* NaTlZn2P2 (P-3m1): DFT-PBEsol bulk modulus 47 GPa
* CrPt (P4/mmm), -3% uniaxial strain along [001]: mBEEF net magnetization 0.00 μ_B/atom
* MgZn2Cl6 (C2/m), -2.25% biaxial strain in the (001) plane: HSE06+BSE binding energy E_b of the lowest-energy direct exciton 1.011 eV, index of refraction at 589 nm (excitons included) 1.968
* Cs2HfCl4Br2 (C2/m, #12): DFT (r2SCAN) calculated minimum direct band gap 4.213 eV
* ReSn3S2Se6 (P3m1, #156): rev-vdW-DF2 calculated energy gap 0.00 eV
* Cs2InBr5 (P4/mmm, #123): DFT-PBEsol electron effective mass m* 0.47 m_e
* Fe3CoNi8 (Cmmm, #65), +1.5% biaxial strain in the (001) plane, other dimensions held: r²SCAN+rVV10 D(E) averaged from about 0.4 eV below to about 0.4 eV above E_F 0.530 states/eV per atom, spin polarization near the Fermi level -46.95 %, maximum local spin moment 3.158 μB
* V3Ru2 (P4/mmm, #123), +1% biaxial strain in the (110) plane: DFT-PBEsol volume per atom 13.2 Å3/atom
* CoPd2Ni4 (R3m): DFT-PBEsol net magnetization 0.69 μ_B/atom
* Ni8AuCuSn2 (P3m1, #156): DFT-PBEsol volume per atom 12.4 Å3/atom
* Na2PdI6 (R-3, #148): r²SCAN+D3(BJ) elastic constant C13 10.72 GPa, elastic constant C33 20.80 GPa, elastic constant C44 8.85 GPa, Poisson's ratio (Voigt–Reuss–Hill average) 0.290
* Ca2PdIr3Ge2P2 (C2, #5): PET-OMat-S (machine-learned potential) G_Hill 54.04 GPa, VRH-averaged elastic modulus E 139.2 GPa, Poisson's ratio (Voigt–Reuss–Hill average) 0.288, polycrystalline longitudinal sound velocity 4.435 km/s, isotropic aggregate V_S 2.420 km/s, Debye temperature (elastic) 309.7 K
* EuAg (Pnma, #62): DFT (r2SCAN) D(E) averaged from about 0.4 eV below to about 0.4 eV above E_F 2.148 states/eV per atom, spin polarization near the Fermi level 78.60 %, G_Hill 15.42 GPa, VRH-averaged elastic modulus E 40.50 GPa, maximum local spin moment 6.994 μB, Poisson's ratio (Voigt–Reuss–Hill average) 0.314
* TiTa2Mo (F-43m): rMS-RPBEl D(E) averaged from about 0.2 eV below to about 0.2 eV above E_F 1.462 states/eV per atom, mean Fermi speed 4.651 10⁵ m/s, relative energy vs. the Immm polymorph 68.00 meV atom⁻¹
* ordered ZnSnAs1.5P0.5 (C2, #5): LC-ωPBE calculated energy gap 5.56 eV
* Pb3SnS2Se2 (Pmm2, #25), +1.5% uniaxial strain along [100], other dimensions held: hybrid DFT (HSE06) nearest-neighbor distance averaged over all atoms 2.938 angstrom, minimum first-shell coordination distance d_min of Pb 2.957 angstrom, first-shell Pb bond distance (max.) 3.229 angstrom